Calculated properties

Q: What does hybrid DFT (HSE06) give for Ta on Al's site in wurtzite AlN [P63mc] (charge 0, spin 1, about C3v symmetry, nucleus: Al with 4 N at 1.87 to 1.92 Å, 2.88 Å from the atom with the most spin, mean of 3 alike) (remark: the isotropic part lacks core polarization)?
A: The a_iso(²⁷Al) is 11.5 MHz and the ²⁷Al anisotropic hyperfine constant b (A∥ = a + 2b) is -0.27 MHz.

Q: What does PBEsol on HSE06 geometries give for magnesium on the aluminum site paired with zirconium on the aluminum site in corundum (aluminium oxide) (charge -1, spin 1/2, about C1 symmetry, nucleus: Al with 6 O at 1.84 to 2.01 Å, 3.52 Å from the atom with the most spin) (remark: the isotropic part lacks core polarization)?
A: The a_iso(²⁷Al) is 27.7 MHz and the ²⁷Al anisotropic hyperfine constant b (A∥ = a + 2b) is 1.45 MHz.